[AM05] Co1 Cu8 Ni3 in Pm-3m: net magnetic moment μ = 0.11 μ_B/atom